## bare (-111) surface of monoclinic ZrO$_{2}$, surface Zr atom (bonded to 6 O, and to O of the adsorbate; 1.3 Å below the adsorbate-free surface's top heavy atom; one of 2 alike) beside reacted acetylacetone (enol) (split into C5H7O2 (on Zr) and H (on O)), at a coverage of 0.75/nm²
r2SCAN ΔSCF on r2SCAN+rVV10 geometries results
remark: its lab check passed, but had no case like this; its calibration, in a metal, may not carry over; other products may be lower; less sure for a transition metal in a compound
E$_{B}$(Zr 3d5/2) (adsorbate-free surface E$_{vac}$ = 0, calibrated to one experimental line): 186.82 eV

## pristine (0001) facet of α-phase Al$_{2}$O$_{3}$, Zr atom (bonded to 4 N, and to 3 O of the surface) of intact adsorbed Zr(NMe2)4, at a coverage of 0.73/nm²
HSE06 ΔSCF on r2SCAN+rVV10 geometries results
remark: its lab check passed, but had no case like this; its calibration, in a metal, may not carry over; less sure for a transition metal in a compound
E$_{B}$(Zr 3d5/2) (adsorbate-free surface E$_{vac}$ = 0, calibrated to one experimental line): 187.03 eV

## Si(100)-(2×1) slab with one OH at the same end of every dimer in a row and one H at the opposite end, Zr atom (bonded to 4 Cl, and to 2 O of the surface) of intact adsorbed ZrCl4, at a coverage of 0.85/nm²
HSE06 ΔSCF on r2SCAN+rVV10 geometries results
remark: its lab check passed, but had no case like this; its calibration, in a metal, may not carry over; less sure, as electrons probably drifted into a level that the hole pulls down; less sure for a transition metal in a compound
E$_{B}$(Zr 3d5/2) (adsorbate-free surface E$_{vac}$ = 0, calibrated to one experimental line): 186.72 eV

## alpha-quartz SiO$_{2}$(0001) bearing 9.7 geminal silanol groups per square nanometer, Zr atom (in C8H25N4Zr; bonded to 4 N, and to O of the surface) of reacted Zr(NMe2)4 (turned into C8H25N4Zr (with H from the slab, on O)), at a coverage of 0.70/nm²
HSE06 ΔSCF on r2SCAN+rVV10 geometries results
remark: its lab check passed, but had no case like this; its calibration, in a metal, may not carry over; other products may be lower; less sure for a transition metal in a compound
E$_{B}$(Zr 3d5/2) (adsorbate-free surface E$_{vac}$ = 0, calibrated to one experimental line): 185.61 eV

## amorphous Si3N4 with 4.3 NH2 and 4.3 NH per nm², Zr atom (bonded to 4 N, and to N of the surface) of intact adsorbed Zr(NMe2)4, coverage 0.86 per nm²
HSE06 ΔSCF on r2SCAN+rVV10 geometries results
remark: its lab check passed, but had no case like this; one small patch, and a learned potential made the glass; the surface is metastable, as it has a lower form; partly dissociated, with a bond stretched by over 18%; its calibration, in a metal, may not carry over; a bond of the surface opens; less sure for a transition metal in a compound
E$_{B}$(Zr 3d5/2) (adsorbate-free surface E$_{vac}$ = 0, calibrated to one experimental line): 184.99 eV

## gaseous tetrakis(diethylamido)zirconium (Zr(NEt2)4), Zr atom (bonded to 4 N), molecule in vacuo
PBEsol ΔSCF on r2SCAN+rVV10 geometries results
remark: its lab check passed, but lacked some of these elements; its calibration, in a metal, may not carry over; less sure for a transition metal in a compound
Zr 3d5/2 ionization potential (IP, relative to vacuum, aligned to one experimental line): 184.82 eV